{"formula": "7-layer stack of H-MoTe2 in AbA BcB CaC AbA BcB CaC AbA stacking", "case": "sites labeled bottom to top, uppercase for anions and lowercase for cations", "xc": "rev-vdW-DF2 with spin-orbit coupling", "remark": "not checked against measurements", "layer 6 contribution to the VBM (layers counted from the bottom) [%]": 2, "layer 7 contribution to the VBM (layers counted from the bottom) [%]": 98, "conduction band edge at a fraction 0.63 of the path from Γ to K with respect to the vacuum level above the slab [eV]": -4.413, "layer 1 contribution to the CBM (layers counted from the bottom) [%]": 29, "layer 2 contribution to the CBM (layers counted from the bottom) [%]": 40, "layer 3 contribution to the CBM (layers counted from the bottom) [%]": 22}
{"formula": "8-layer stack of BN in Ab Bc Ca Ab Bc Ca Ab Bc stacking", "case": "sites labeled bottom to top, uppercase for anions and lowercase for cations", "xc": "rev-vdW-DF2 with spin-orbit coupling", "remark": "not checked against measurements", "layer 6 contribution to the VBM (layers counted from the bottom) [%]": 0.00, "layer 7 contribution to the VBM (layers counted from the bottom) [%]": 0.00, "layer 8 contribution to the VBM (layers counted from the bottom) [%]": 0.00, "E_CBM at M w.r.t. the vacuum above the top surface [eV]": -1.608, "layer 1 contribution to the CBM (layers counted from the bottom) [%]": 0.00, "layer 2 contribution to the CBM (layers counted from the bottom) [%]": 0.00}
{"formula": "a 6-layer stack of WS2 in AbA BcB AbA BcB AbA BcB stacking", "case": "sites lettered from the bottom, anions in capitals", "xc": "rev-vdW-DF2 with spin-orbit coupling", "remark": "not checked against measurements", "layer 6 contribution to the VBM (layers counted from the bottom) [%]": 3, "conduction band edge at a fraction 0.53 of the path from Γ to K with respect to the vacuum level above the slab [eV]": -4.437, "layer 1 contribution to the CBM (layers counted from the bottom) [%]": 6, "layer 2 contribution to the CBM (layers counted from the bottom) [%]": 14, "layer 3 contribution to the CBM (layers counted from the bottom) [%]": 30, "layer 4 contribution to the CBM (layers counted from the bottom) [%]": 22}